| compound | space group | case | theory | remark | result |
|---|---|---|---|---|---|
| InAu<sub>3</sub>Sn(100) slab | Pmmn, #59 | 7.4 Å film | r2SCAN meta-GGA | - | mean nearest-neighbour distance 2.767 angstrom; film thickness t from the outermost nuclear positions 6.167 angstrom; min. internuclear distance 2.742 angstrom |
| TiPtAu(001) slab | P4/nmm, #129 | 8.5 Å film | PET-OMat-S (machine-learned potential) | - | surface energy σ 1.47 J m-2 |
| Hf<sub>3</sub>Si<sub>2</sub> | P4/mbm, #127 | - | HSE06 hybrid DFT | - | density of electronic states g(E) within roughly 0.4 eV on either side of the Fermi level 0.500 states/eV per atom |
| Sn2ZnO3 | Pmn21 | sheet, 1 layer | MACE-MPA-0+D3(BJ) (machine-learned potential) | - | cleaving energy 0.29 J m-2 |
| Ca<sub>3</sub>Ga<sub>2</sub>Ge<sub>2</sub>(100) slab | Immm, #71 | 10.1 Å film | r2SCAN meta-GGA | - | density of electronic states g(E) within roughly 0.2 eV on either side of the Fermi level 0.699 states/eV per atom |
| Ni<sub>6</sub>Ag<sub>2</sub>SnPb<sub>11</sub> | Pm, #6 | - | r2SCAN meta-GGA | - | density of electronic states g(E) within roughly 0.4 eV on either side of the Fermi level 0.480 states/eV per atom |
| MgLa<sub>2</sub>Al(110) slab | Fm-3m, #225 | 13.5 Å film | r2SCAN meta-GGA | - | electron work function 3.31 eV |
| ordered Ga<sub>0.5</sub>Al<sub>1.5</sub>NAs | Pm, #6 | neutral antisite Al on the Ga sublattice (Al<sub>Ga</sub>), 32-atom cell, from the pure elements | r2SCAN+SOC | doubtful: it includes the strain energy of another functional's geometry | energy of formation -1.06 eV |
| ordered PbS<sub>0.125</sub>Se<sub>0.875</sub> | Pmmm, #47 | neutral Pb vacancy defect (Vac<sub>Pb</sub>) (site 4 of 4), 32-atom cell, from the pure elements | BLYP | doubtful: it includes the strain energy of another functional's geometry | energy of formation 1.64 eV |
| Rb<sub>7</sub>Au<sub>5</sub>O<sub>2</sub> | Immm, #71 | N at the O position (N<sub>O</sub>), 1 in 4 | DFT (PBEsol) | - | net magnetic moment of the simulation cell (spin only) 1 Bohr magnetons; maximum local spin moment 0.538 Bohr magnetons |
| SrGaTaO<sub>5</sub> | C2/c, #15 | - | HSE06 hybrid DFT | - | calculated direct band gap 5.346 eV |
| MoPt | P4/mmm | (101) surface, 11.3 Å film | r2SCAN+SOC | - | electron work function 5.08 eV |
| ordered Hf<sub>0.875</sub>Zr<sub>0.125</sub>N | P-1, #2 | - | DFT (PBEsol) | - | density of electronic states g(E) within roughly 0.4 eV on either side of the Fermi level 0.311 states/eV per atom |
| Au<sub>3</sub>CuIn(100) slab | Pmmn, #59 | 8.3 Å film | r2SCAN meta-GGA | - | calculated band-gap energy 0.00 eV |
| Pd<sub>2</sub>Sn(010) slab | Pnma, #62 | 8.7 Å film | r2SCAN meta-GGA | - | surface energy σ 1.20 J m-2 |
| TmZnSn2 | P4/nmm | - | vdW-DF2 | - | density of electronic states g(E) within roughly 0.2 eV on either side of the Fermi level 1.670 states/eV per atom; DOS spin polarization near E<sub>F</sub> -71.76 %; maximum local spin moment 1.282 Bohr magnetons |
| NaLi<sub>2</sub>WO<sub>3</sub>F<sub>3</sub> | R3, #146 | - | DFT (PBEsol) | - | conduction-band effective mass 4.66 m₀ |
| Ni<sub>2</sub>CuSn | Pmmm, #47 | - | r2SCAN meta-GGA | - | mass density 9.588 g cm⁻³; mean nearest-neighbour distance 2.611 angstrom; a-axis lattice constant 3.696 angstrom; unit cell dimension b 7.419 angstrom; lattice parameter c 7.571 angstrom; mean nearest-neighbour (NN) distance of nickel for a coordination number of 12 2.633 angstrom |
| Y<sub>2</sub>Sc<sub>2</sub>AlN<sub>5</sub> | C2/m, #12 | - | r2SCAN+rVV10 | - | E<sub>form</sub> -1.86 eV per atom |
| FePtNi2 | I-4m2 | - | DFT (PBEsol) | - | bulk elastic modulus 231 GPa |
| Li2NiIn | F-43m | (110) surface, 6.5 Å film | r2SCAN meta-GGA | - | electron work function 3.67 eV |
| ordered Ga<sub>0.5</sub>Al<sub>0.5</sub>Sb | C222, #21 | - | optPBE-vdW | - | density of electronic states g(E) within roughly 0.4 eV on either side of the Fermi level 0.360 states/eV per atom |
| Co<sub>4</sub>AgAl<sub>5</sub> | P4/mmm, #123 | - | DFT (PBEsol) | without LO-TO splitting | ω<sub>max</sub>(Γ) 408 cm-1 |
| ScPdP | P31m, #157 | Ag at the Pd position (Ag<sub>Pd</sub>), 1 in 9 | rMS-RPBEl | doubtful: it includes the strain energy of another functional's geometry | ΔE<sub>sub</sub> 1.44 eV |